First-principles data

With hybrid DFT (HSE06), we obtain for Al2KCsO4 (Pbca, No. 61) a calculated VBM–CBM gap of 5.93 eV.
With DFT (r2SCAN), we obtain for Mg14Sc2N3 (P-3m1, No. 164) a calculated VBM–CBM gap of 0.00 eV.